Simulation summary

Calculations on a (110)-oriented surface of BeTe (beryllium telluride) (F4̄3m) with r2SCAN+rVV10 yield an ionization energy of 5.48 eV.
Calculations on Li2Cd3Te4 (P-43m) with r2SCAN+rVV10 yield a bulk modulus K of 32 GPa.
Calculations on AlFe₃Ga (R3̄m) with r2SCAN meta-GGA yield an average volume per atom of 13.7 A^3/atom.
With r2SCAN meta-GGA, we obtain for B₂Fe₂W (P4/mbm) a decomposition energy (negative if stable) of 18 meV atom⁻¹ and an electronic density of states at the Fermi level N(E_F) of 0.38 per eV per atom.
Calculations on ordered Ta₀.₂₅Nb₀.₇₅N (P6̄m2) with r2SCAN meta-GGA yield an enthalpy of formation of -1.34 eV per atom.
Calculations on double perovskite CoLu₂MnO₆ with r2SCAN+U yield a rigidity modulus of 87 GPa and an E-modulus of 228 GPa.
Calculations on MgZn2O3 (Imm2) (temperature: 300) with r2SCAN meta-GGA yield a LTC in the direction of easiest heat flow at room temperature from the phonon Boltzmann equation at the r2SCAN level of 38.97 W/(m K), a r2SCAN-BTE orientationally averaged lattice thermal conductivity at room temperature in the isotopically pure limit of 36.77 W/(m K), a relative weight of four-phonon processes in the scattering of heat-conducting phonons at room temperature (r2SCAN Boltzmann transport) of 7.0 %, a phonon mean free path at which the normalized cumulative κ_L reaches 0.5 (BTE with r2SCAN, T = 300 K) of 121.7 nm, a lattice thermal conductivity along the a axis at room temperature from the Boltzmann transport equation with r2SCAN of 38.97 W/(m K) and a lattice thermal conductivity along the b axis at room temperature (BTE, r2SCAN) of 30.17 W/(m K).
With HSE06 with spin-orbit coupling, we obtain for Bi2Se3 (R-3m) an E_inv (HSE06, negative for inverted bands) of -0.26 eV, a HSE06+SOC band gap of 0.26 eV and a topological bandgap E_g,topo (HSE06) of 0.26 eV.
With r2SCAN meta-GGA, we obtain for the Co₃P₄Si₂(102) surface (P2₁/c) a vacuum work function of 5.07 eV.
Calculations on MoTa (Pm3̄m) (wavelength: 633, thickness: 10) with r2SCAN meta-GGA yield a lowest principal plasma energy of 8.05 eV, a second-largest principal plasma energy ħω_p as a fraction of the largest of 1, an optical reflectivity at a wavelength of 633 nm of 54 %, a quasi-static Q_LSPR (−ε_1/ε_2) at 633 nm of 0.17, a CIELAB lightness of 76 and a colour coordinate a* of 3.
With HSE06 hybrid DFT, we obtain for TlAlF₄ (thallium tetrafluoroaluminate) (P4/mmm) a theoretical band gap E_g of 5.51 eV.
Calculations on KCu4Se3 (P4/mmm) with r2SCAN meta-GGA yield a magnetic moment of 0.00 μB/atom.